Computed values

Compound; Symmetry; Case; Theory; Remark; Result
NbYN2; P6_3/mmc, #194; (10-10) face; DFT-r2SCAN; -; E_surf 2.07 J/m^2
AlGa3In2As6; P1, #1; -; evGW0 from r²SCAN; -; lowest direct quasiparticle bandgap at the evGW₀ level 1.44 eV
Sc4GeTe3; Cmmm, #65; -; DFT-r2SCAN; -; "shear modulus μ 43 GPa; E-modulus 106 GPa"
AcPaC2; R-3m; (01-18) surface; r²SCAN+rVV10; perhaps lowered by a distortion; E_surf 1.16 J/m^2
Sn2GaCo3; P6/mmm, #191; -; DFT-r2SCAN; -; magnetization M 0.00 μ_B/atom
InPS4; I-4; -; DFT-r2SCAN; -; "shear modulus μ 13 GPa; E-modulus 33 GPa"
langasite-type CTGS; -; -; DFT-r2SCAN; -; bulk modulus 113 GPa
ScMgLa2SiN5; P-1, #2; -; r²SCAN+rVV10; -; magnetization M 0.00 μ_B/atom
Ni2BiNaTe2; P6_3/mmc, #194; -; DFT-r2SCAN; -; volume per atom 22.5 Å³/atom
Zr5N6; P-3m1, #164; compare: mixture; RPBE against the same mixture relaxed again; -; RPBE energy relative to the mixture of competing phases 85 meV atom⁻¹
Pt3NiWV; Pmmn, #59; neutral Ni vacancy, Ni-rich; DFT-r2SCAN; -; defect formation enthalpy ΔH_f 2.21 eV
W4Pb3CaO16; P-4, #81; -; DFT-r2SCAN; -; "shear modulus μ 29 GPa; E-modulus 76 GPa"